α-cristobalite SiO₂(101) slab bearing 4.9 single silanols (≡Si-OH) per square nanometer of surface, band of the Mo-O stretch of O bonded to Mo and Si (mixed with the Si-O stretch of O bonded to Mo and Si; one mode per cell) at the reacting site before the step O-MoCl4* + N2H4 → O-MoCl3(NHNH2)* + HCl (earlier: MoCl5 binds at O-H and loses Cl as HCl), 1.6 nm² cell
functional: PBEsol
remark: such values missed their lab check in r2SCAN+rVV10
harmonic vibrational wavenumber ν̃: 953 cm⁻¹

niobium arsenide (NbAs) [I4₁md], unsupported 2.95-nm-thick nanosheet with (001) faces, made, 20 atomic layers, unlike faces with the top one Nb-terminated, with 8.3 N atoms/nm² adsorbed in an ordered layer on the top face, 300 K, current along the less conductive in-plane <100> axis, by projection on atomic spheres
functional: r2SCAN
relative surface-state contribution to the ballistic conductance (states with over 75% weight within 5 Å of the surface): 40 %

bare rutile SnO₂(110), ordered monolayer of the alcohol C18H38O (R-OH → RO* + H*, R = octadecyl, H* on a surface anion), 2.33 molecules per nm², 1 per cell
functional: optB88-vdW on rev-vdW-DF2 geometries
remark: this kind of calculation missed its lab check; sensitive to the slab's thickness; such changes were mostly too negative
surface-dipole contribution to the work function change on coating (vacuum-level step, no band bending): -1.23 eV

gaseous CoOBr, name: bromooxocobalt
functional: binary-encounter-Bethe (BEB) theory on G0W0 levels//ωB97X-D3(BJ)
remark: not checked against measurements
peak total electron-impact ionisation cross-section: 8.83 Å²
electron impact energy at maximum σ_ion: 82 eV

reaction Si₂Cl₆* → 2 SiCl₃* on Si-terminated TaSi₂(101̄2) precovered with 15.7 F per nm², 1.53 nm² cell
functional: harmonic transition-state theory on r2SCAN+rVV10//rev-vdW-DF2
remark: the same calculation in rev-vdW-DF2 missed its lab check on clean surfaces' barriers; the layer has a lower arrangement that the search missed; the barrier may be far too high, as the path may not begin at the reactant's lowest pose; the surface itself rearranges; counts from the reactant's rearranged layer; the top may be too high, as its layer is in a higher form than the reactant's; the search may have missed a lower arrangement of the layer; may include a further rebuilding of the surface; may be too fast, as any rise to the separated fragments isn't counted; further bonds break past the saddle
base-10 logarithm of the reaction probability per incident gas molecule at 300 °C, if not blocked by the layer: -40.0

HfO2 [Pca21], N on O's site next to Ti on Hf's site, charge 0, spin 1/2, on the O site with 3 Hf at a mean 2.10 Å, about C1 symmetry
functional: PBEsol on HSE06 geometries
remark: this charge is never the stable one; the electron may be partly the host's own
combined contribution of all hafnium atoms to the net spin magnetisation: 0.00 electrons
combined contribution of all nitrogen atoms to the net spin magnetisation: 0.74 electrons
combined contribution of all oxygen atoms to the net spin magnetisation: 0.27 electrons
combined contribution of all titanium atoms to the net spin magnetisation: -0.01 electrons

reaction Al(CH₃)₃* → Al(CH₃)₂* + CH₃* on Al-terminated Al₃Ti(110) whose surface already holds 3.6 CH₃CH(CH₃)O per nm², 1.4 nm² cell
functional: r2SCAN+rVV10//rev-vdW-DF2
remark: the same calculation in rev-vdW-DF2 missed its lab check on clean surfaces' barriers; an adsorbed state may be short-lived; the saddle has no imaginary mode on a rigid slab; the layer rearranges into a higher form than its reference, and a lower one may exist
reaction barrier measured from the adsorbed reactant: 0.51 eV

a-Ga-Zn-O (cation ratio Ga:Zn = 1:2), O atom (bonded to 4 Zn; 3.53 Å from the defect) at an O vacancy (charge +2; the missing O was bonded to 2 Ga and 2 Zn; nearest metals Zn at 2.1 Å, Ga at 2.5 Å, Ga at 2.6 Å, Ga at 2.6 Å and Zn at 2.7 Å)
functional: HSE06 on r2SCAN geometries
remark: such values missed their lab check; a learned potential made the glass
C_Q (e²qQ/h) of ¹⁷O: 2.23 MHz